r²SCAN run on chalcopyrite CdGeAs2, Mg_Ge, 10% Mg doping (remark: doubtful: the moment doesn't fit the electron count, so bands are partly filled on this k-mesh) finished: net spin moment of the cell = 0.694 μB, largest spin moment on one atom = 0.048 μB
r²SCAN run on TiMn2Sb (space group Fm-3m) (remark: doubtful) finished: magnetic moment = 1.27 μB/atom
HSE06 run on Y3Au7Ga4 (space group No. 2), Al_Ga (5-fold site), substituted fraction x = 1/8 finished: density of states within about 0.4 eV of the Fermi level = 0.390 states/eV per atom
r²SCAN run on Mo6PtAl (space group No. 115), neutral Al_Pt, pure-element reservoirs, 32-atom supercell finished: formation energy = -0.58 eV
HSE06 run on ordered In0.5Ga1.5NAs (space group No. 8), (010) face, t_film = 7.2 Å finished: theoretical band gap = 0.92 eV
HSEsol run on Co3Si (space group Pmmn) finished: density of states within about 0.2 eV of the Fermi level = 0.212 states/eV per atom, spin polarisation near the Fermi level = 14.50 %, largest spin moment on one atom = 1.809 μB
optB86b-vdW run on WTiSiGe3 (space group No. 5), (100) face, t_film = 10.5 Å (remark: doubtful: it includes the strain energy of another functional's geometry) finished: surface energy = 1.61 J/m2
HSE06 run on LiCl, (110) film, about 12 Å thick, with Cu for the outermost Li finished: theoretical band gap = 4.27 eV
mBEEF run on FeGa3 (space group No. 136), N_Ga (3-fold site), substituted fraction x = 1/24 (remark: doubtful: it includes the strain energy of another functional's geometry) finished: substitution energy = 3.16 eV
PBEsol run on MgZn5Se4Te2 (space group No. 157) finished: elastic Debye temperature = 243.2 K
PBEsol run on BaPdIn (space group No. 198), (001) face, t_film = 10.7 Å finished: surface energy = 0.70 J/m2
WC run on HfNi2B2 (space group No. 139), neutral B_Ni, supercell size: 25 atoms finished: density of states within about 0.4 eV of the Fermi level = 0.518 states/eV per atom
PBEsol run on TaNbNi (space group No. 69) finished: density of states within about 0.2 eV of the Fermi level = 1.091 states/eV per atom, shear modulus (Hill average) = 76.37 GPa, Young's modulus (Hill average) = 205.4 GPa, Poisson's ratio (Hill average) = 0.345, longitudinal speed of sound in a polycrystal = 5.170 km/s, transverse speed of sound in a polycrystal = 2.514 km/s
optB88-vdW run on SrScCuTe3 (space group No. 11), (010) face, t_film = 6.3 Å finished: electron affinity = 3.74 eV
HSE06 run on Zr2TiGa2 (space group No. 127), (101) face, t_film = 11.6 Å finished: work function = 3.59 eV
PBEsol run on K3RbCl8F4 (space group I4/mmm) finished: volume = 24.6 Å³/atom